DFT results

Compound  Method  Remark  Length of the breaking Al-C bond in the transition state [Å]  Modulus of the imaginary harmonic frequency of the transition structure on a rigid slab [cm⁻¹]  Total net Bader charge of the adsorbed species in the TS geometry [e]  ΔE$_{ZPE}$‡ for the forward reaction [eV]
CH$_3$CH(CH$_2$)CH$_3$ ligand dissociation on Al/Ru-terminated RuAl(110) (Al(CH$_3$CH(CH$_2$)CH$_3$)Cl* → AlCl* + CH$_3$CH(CH$_2$)CH$_3$*)  rev-vdW-DF2  -  3.19  125  0.48  -0.02
the reaction Al(CH3)Cl2* → AlCl2* + CH3* on Rh(100)  rev-vdW-DF2  the saddle is mainly another motion than the bond's breaking  2.34  35  0.48  -0.01